cubic strontium tin oxide, keeping the BaSnO₃ lattice by DFT (PBEsol) → mean nearest-neighbor separation 2.233 angstrom, mean Sr-site bond distance (CN = 12) 2.917 angstrom
ordered Sn₀.₂Si₀.₈ [R3m], keeping the GeSi₄ lattice by DFT (PBEsol) → mean nearest-neighbor separation 2.320 angstrom, mean Sn-site bond distance (CN = 4) 2.462 angstrom
GaB₃N₂As₂ [Amm2], keeping the GaB₃N₂P₂ lattice by DFT (PBEsol) → mean nearest-neighbor separation 1.768 angstrom, mean As-site bond distance (CN = 4) 2.036 angstrom
Zr8CN7 [C2/m], +3.6% uniaxial strain along [100], other dimensions held by DFT (PBE) → mean nearest-neighbor separation 2.298 angstrom, minimum distance from Zr to its nearest neighbors 2.294 angstrom, maximum distance from Zr to its first-shell neighbors 2.383 angstrom
ordered ZnGa₀.₅Al₁.₅O₄ [Cm], ε = -3% along [001], all other strain components zero by DFT (PBE) → mean nearest-neighbor separation 1.897 angstrom, minimum distance from Ga to its nearest neighbors 1.807 angstrom, maximum distance from Ga to its first-shell neighbors 2.085 angstrom
Zr₅AsPTe₄ [R3m], (0001) in-plane biaxial strain of +2%, no out-of-plane cell relaxation by PBE+D3(BJ) → mean nearest-neighbor separation 2.766 angstrom, minimum distance from Zr to its nearest neighbors 2.599 angstrom, maximum distance from Zr to its first-shell neighbors 2.984 angstrom
ordered Ge₀.₃₁₂₅Si₀.₆₈₇₅ [Pm], (010) in-plane biaxial strain of +2%, no out-of-plane cell relaxation by r2SCAN meta-GGA → mean nearest-neighbor separation 2.397 angstrom, minimum distance from Ge to its nearest neighbors 2.408 angstrom, maximum distance from Ge to its first-shell neighbors 2.496 angstrom
Y₂CuS₄ [I4/mmm], keeping the La₂CuS₄ lattice by DFT (PBEsol) → mean nearest-neighbor separation 2.498 angstrom, mean Y-site bond distance (CN = 9) 3.062 angstrom
Nb2CO2, sheet, -1% biaxial strain in its plane by DFT (PBEsol) → mean nearest-neighbor separation 2.094 angstrom, geometric thickness (center to center of the outermost atoms) 4.661 angstrom, minimum distance from Nb to its nearest neighbors 2.074 angstrom, maximum distance from Nb to its first-shell neighbors 2.173 angstrom
PbSiP2 [R3m], +1.6% biaxial strain in the (0001) plane, other dimensions held by PBE+D3(BJ) → mean nearest-neighbor separation 2.353 angstrom, minimum distance from P to its nearest neighbors 2.196 angstrom, maximum distance from P to its first-shell neighbors 2.373 angstrom
SrPbZr₂O₆ [Pmm2], keeping the CaPbZr₂O₆ lattice by DFT (PBE) → mean nearest-neighbor separation 2.138 angstrom, mean Sr-site bond distance (CN = 4) 2.657 angstrom
ordered ScGa₀.₅Al₀.₅O₃ [Cm], keeping the In₂GaAlO₆ lattice by DFT (PBEsol) → mean nearest-neighbor separation 1.930 angstrom, average first-shell bond length around the Sc site 2.101 angstrom
Ga3Al3P4As2 [Pmm2], +2% uniaxial strain along [010], other dimensions held by DFT (PBE) → mean nearest-neighbor separation 2.418 angstrom, minimum distance from Ga to its nearest neighbors 2.410 angstrom, maximum distance from Ga to its first-shell neighbors 2.472 angstrom
Li6MgF8 [Fm-3m], +2% biaxial strain in the (110) plane, other dimensions held by DFT (PBEsol) → mean nearest-neighbor separation 2.009 angstrom, minimum distance from F to its nearest neighbors 1.949 angstrom, maximum distance from F to its first-shell neighbors 2.092 angstrom
Al2SeS, sheet, on the lattice of Ga2SeS by DFT (PBEsol) → mean nearest-neighbor separation 2.354 angstrom, geometric thickness (center to center of the outermost atoms) 4.995 angstrom, mean Al-site bond distance (CN = 4) 2.435 angstrom
CSi₉ [Cm], ε = -3.6% along [001], all other strain components zero by r2SCAN meta-GGA → mean nearest-neighbor separation 2.150 angstrom, minimum distance from Si to its nearest neighbors 1.890 angstrom, maximum distance from Si to its first-shell neighbors 2.351 angstrom
YGaBN₃ [Cm], keeping the InGaBN₃ lattice by DFT (PBEsol) → mean nearest-neighbor separation 1.735 angstrom, mean Y-site bond distance (CN = 4) 2.217 angstrom
TiNbSi₂ [Cmmm], (001) in-plane biaxial strain of +2.4%, no out-of-plane cell relaxation by DFT (PBEsol) → mean nearest-neighbor separation 2.592 angstrom, minimum distance from Si to its nearest neighbors 2.575 angstrom, maximum distance from Si to its first-shell neighbors 2.995 angstrom
SnSeTe [P3m1], ε = -2.25% along [11̄00], all other strain components zero by PBE+D3(BJ) → mean nearest-neighbor separation 2.856 angstrom, minimum distance from Te to its nearest neighbors 2.942 angstrom, maximum distance from Te to its first-shell neighbors 3.221 angstrom
HfVO₄, ultrathin sheet by DFT (PBEsol) → mean nearest-neighbor separation 1.966 angstrom, geometric thickness (center to center of the outermost atoms) 1.940 angstrom, unit cell dimension a 3.088 angstrom, lattice parameter b 5.257 angstrom, mean O-site bond distance (CN = 3) 2.011 angstrom
CoCu [C2/m], sheared by +2.25% between the [001] and [010] axes by DFT (PBE) → mean nearest-neighbor separation 2.441 angstrom, minimum distance from Cu to its nearest neighbors 2.458 angstrom, maximum distance from Cu to its first-shell neighbors 2.645 angstrom
ordered KCl₀.₅Br₀.₅ [C2/m], sheared by +6.75% between the [100] and [010] axes by DFT (PBEsol) → mean nearest-neighbor separation 3.083 angstrom, minimum distance from K to its nearest neighbors 3.043 angstrom, maximum distance from K to its first-shell neighbors 3.353 angstrom
CoNi₃B₂ [C2], (100) in-plane biaxial strain of -3.6%, no out-of-plane cell relaxation by DFT (PBE) → mean nearest-neighbor separation 2.049 angstrom, minimum distance from B to its nearest neighbors 2.033 angstrom, maximum distance from B to its first-shell neighbors 2.118 angstrom
tantalum(IV) sulfide, ultrathin sheet, in-plane εxx = εyy = -0.8% by DFT (PBEsol) → mean nearest-neighbor separation 2.452 angstrom, geometric thickness (center to center of the outermost atoms) 3.130 angstrom, minimum distance from Ta to its nearest neighbors 2.452 angstrom, maximum distance from Ta to its first-shell neighbors 2.452 angstrom
ZrZn₃ [Pm3̄m], keeping the TiZn₃ lattice by DFT (PBEsol) → mean nearest-neighbor separation 2.729 angstrom, mean Zr-site bond distance (CN = 12) 2.729 angstrom
NbWS₂Se₂, ultrathin sheet, in-plane εxx = εyy = +0.75% by DFT (PBEsol) → mean nearest-neighbor separation 2.466 angstrom, geometric thickness (center to center of the outermost atoms) 3.354 angstrom, minimum distance from Se to its nearest neighbors 2.543 angstrom, maximum distance from Se to its first-shell neighbors 2.568 angstrom
ordered Ti₀.₅Zr₀.₅O₂ [Cmmm], keeping the HfZrO₄ lattice by DFT (PBEsol) → mean nearest-neighbor separation 2.050 angstrom, mean Ti-site bond distance (CN = 6) 2.039 angstrom
TiPt₂PdSi₄ [Pm], (001) in-plane biaxial strain of -4.5%, no out-of-plane cell relaxation by r2SCAN meta-GGA → mean nearest-neighbor separation 2.409 angstrom, minimum distance from Si to its nearest neighbors 2.382 angstrom, maximum distance from Si to its first-shell neighbors 2.587 angstrom
MnPS3, sheet by DFT-LDA → mean nearest-neighbor separation 2.120 angstrom, geometric thickness (center to center of the outermost atoms) 2.845 angstrom, unit cell dimension a 5.682 angstrom, average first-shell bond length around the S site 2.072 angstrom
ordered Sn₀.₁₂₅Si₀.₈₇₅ [Pm], (001) in-plane biaxial strain of -1.5%, no out-of-plane cell relaxation by DFT (PBE) → mean nearest-neighbor separation 2.371 angstrom, minimum distance from Sn to its nearest neighbors 2.525 angstrom, maximum distance from Sn to its first-shell neighbors 2.569 angstrom
Ga7P2As5 [R3m], on the lattice of In7P2As5 by r2SCAN meta-GGA → mean nearest-neighbor separation 2.596 angstrom, mean Ga-site bond distance (CN = 4) 2.620 angstrom
2H-tungsten(IV) selenide, (0001) in-plane biaxial strain of +3%, no out-of-plane cell relaxation by PBE+D3(BJ) → mean nearest-neighbor separation 2.557 angstrom, minimum distance from Se to its nearest neighbors 2.557 angstrom, maximum distance from Se to its first-shell neighbors 2.557 angstrom